Simulation summary

## Al₃PSb₂ in P3m1, #156, +1.6% axial strain in the [0001] direction
PET-OMAD-S (machine-learned potential) results
mean phonon thermal conductivity κph at a temperature of 300 K: 18.49 W/m·K
κL perpendicular to c at 300 K: 20.46 W/m·K
lattice contribution to the c-axis thermal conductivity at 300 K: 14.55 W/m·K
mean κ_lat of the monoisotopic crystal at T = 300 K: 18.72 W/m·K

## CaMg2PAs in P3m1
HSE06 results
remark: without LO-TO splitting
maximum zone-center phonon frequency (no LO-TO splitting): 310 cm-1

## La₂CoNiO₆ in R3̄, #148
PBEsol results
electronic DOS in a window of about ±0.4 eV centered on the Fermi energy: 0.539 states/eV per atom
spin polarization near the Fermi level: -43.85 %
largest atomic spin magnetic moment: 0.923 μ_B

## Nb₂Fe in P3̄m1, #164, under an applied pressure of 2.5 GPa
PBEsol+DMFT results
calculated band gap Eg: 0.00 eV